DFT-r2SCAN run on SrZn5 (Pnma) finished: density = 6.13 g/cm³, energy above competing phases = -26 meV/atom, cohesive energy = 1.79 eV/atom, states at Fermi level = 0.39 per eV per atom
DFT-PBEsol run on BaRuRhB2 (I-4m2) finished: resistivity at 300 K of a square wire 8 nm wide = 47.5 μΩ cm
DFT-PBEsol run on AuAsTe4 (C2/m) finished: net magnetic moment = 0.00 μB/atom
DFT-r2SCAN run on SrPd3Be (Pm-3m) finished: formation energy = -0.55 eV/atom
r2SCAN+rVV10 run on NbMo2Al (P42/mmc) finished: density = 8.22 g/cm³, energy above competing phases = 13 meV/atom, cohesive energy = 5.88 eV/atom, states at Fermi level = 0.53 per eV per atom
DFT-HSE06 run on LaAcCl4F2 (P-6m2) finished: calculated band gap = 5.95 eV
at 0 K, r2SCAN run on KSrIrH6 (F-43m) finished: largest clamped Pockels coefficient r = 4.65 pm/V, clamped n³r in the best direction = 28.2 pm/V, largest clamped n³r over the permittivity along the field = 3.74 pm/V
DFT-r2SCAN run on La2MgSi3O10 (P-1) finished: net magnetic moment = 0.00 μB/atom